DFT results

| Compound | Space group | Case | Functional | Result |
|---|---|---|---|---|
| CdPb2As2 | R-3m, no. 166 | - | r2SCAN+rVV10+SOC | D(E) averaged from about 0.2 eV below to about 0.2 eV above EF 0.273 states/eV per atom |
| NbMo5 | Cmmm, no. 65 | - | LDA | D(E) averaged from about 0.2 eV below to about 0.2 eV above EF 0.542 states/eV per atom |
| YZrGe | P4/nmm, no. 129 | - | r²SCAN | D(E) averaged from about 0.2 eV below to about 0.2 eV above EF 0.702 states/eV per atom; directionally averaged bare plasma frequency 2.903 eV; basal-plane Drude plasma energy ħω_p 3.306 eV; intraband plasma energy for polarisation parallel to the c axis 1.850 eV; direction-averaged ρλ 21.00 10⁻¹⁶ Ω m²; (ρλ)_ab 16.66 10⁻¹⁶ Ω m² |
| Co2Zn2Ge | P-3m1, no. 164 | uniaxial strain ∥ [11-20]: -2.4%, transverse dimensions constant | r²SCAN | D(E) averaged from about 0.2 eV below to about 0.2 eV above EF 0.572 states/eV per atom; strain energy 6.347 meV atom⁻¹; σ_uniaxial (tensile > 0) -6.458 GPa |
| Ta2HfAsP2 | Amm2, no. 38 | - | GGA-PBEsol | D(E) averaged from about 0.2 eV below to about 0.2 eV above EF 0.651 states/eV per atom; G_Hill 110.0 GPa; modulus of elasticity (Hill average) 274.4 GPa; directionally averaged bare plasma frequency 3.093 eV; direction-averaged ρλ 17.04 10⁻¹⁶ Ω m²; Poisson's ratio (Hill) 0.248 |
| Ga4NP2Bi | R3m, no. 160 | - | r2SCAN+SOC | D(E) averaged from about 0.2 eV below to about 0.2 eV above EF 0.150 states/eV per atom |
| InAuNiSn | P3m1, no. 156 | biaxial ε∥ = -0.75%, (11-20) plane | HSEsol+SOC | D(E) averaged from about 0.2 eV below to about 0.2 eV above EF 0.372 states/eV per atom; Fermi velocity averaged over the Fermi surface 10.05 10⁵ m/s; ⟨σ∥⟩ (tension positive) -1.225 GPa |
| Zr3Ta3SiAs2 | P-62m, no. 189 | - | MS-PBEl | D(E) averaged from about 0.2 eV below to about 0.2 eV above EF 1.094 states/eV per atom |
| Ta3V3N4 | P4mm, no. 99 | - | v2-sregTM | D(E) averaged from about 0.2 eV below to about 0.2 eV above EF 0.441 states/eV per atom |
| Ti3WC2As2 | P3m1 | - | TM | D(E) averaged from about 0.2 eV below to about 0.2 eV above EF 0.220 states/eV per atom |
| Hf4ZrRh | P4/mmm, no. 123 | - | TM | D(E) averaged from about 0.2 eV below to about 0.2 eV above EF 1.008 states/eV per atom |
| YAl2Si2 | C2/m, no. 12 | - | LDA+SOC | D(E) averaged from about 0.2 eV below to about 0.2 eV above EF 0.580 states/eV per atom |
| BaLaPd2P2 | P-3m1 | at 1.5 GPa | r²SCAN | D(E) averaged from about 0.2 eV below to about 0.2 eV above EF 0.246 states/eV per atom |
| ZrNbMo | I4mm | - | r2SCAN+rVV10 | D(E) averaged from about 0.2 eV below to about 0.2 eV above EF 1.167 states/eV per atom; Fermi velocity averaged over the Fermi surface 3.408 10⁵ m/s |
| TiNbGeC | P-6m2, no. 187 | - | r²SCAN | D(E) averaged from about 0.2 eV below to about 0.2 eV above EF 0.581 states/eV per atom |
| La2InCuSi2 | P-6m2, no. 187 | - | SCAN | D(E) averaged from about 0.2 eV below to about 0.2 eV above EF 0.552 states/eV per atom |